Computed values

Within PBE+D4, the cesium rubidium hydride CsRbH2 in P4/mmm, tetragonal is found to have an electron effective mass of 0.48 electron masses.

the calcium magnesium antimonide CaMg2Sb2 in P-3m1, trigonal (under 2 GPa) was studied in DFT (PBEsol), where its electron effective mass equals 0.29 electron masses.

In experiments on SnO2 (P42/mnm) at ambient pressure, the electron mass is 0.3 m_e (density-of-states). Within DFT (PBE), rutile stannic oxide in P4_2/mnm, tetragonal (under 6 GPa) is found to have an electron effective mass of 0.20 electron masses.

Within DFT (PBEsol), NaCl-type cesium fluoride (-1% equibiaxial strain in (001)) is found to have an electron effective mass of 0.40 electron masses.

Within DFT (r2SCAN), Al1 As1 B1 N1 in R3m, rhombohedral is found to have an electron effective mass of 0.35 electron masses.

rock-salt strontium sulphide (under uniaxial strain of +2.4% in the [111] direction, other dimensions fixed) was studied in DFT (r2SCAN) (remark: doubtful: the differences between the cells may be largely numerical noise or rounding), where its electron effective mass equals 0.41 electron masses.

O3-NaRhO2 (-4.5% (0001) biaxial strain, out-of-plane dimension fixed) was studied in revPBE, where its electron effective mass equals 0.82 electron masses.

AlBAs2 in P-4m2 (+2% biaxial strain in the (001) plane) was studied in DFT (r2SCAN) (remark: doubtful), where its electron effective mass equals 0.27 electron masses.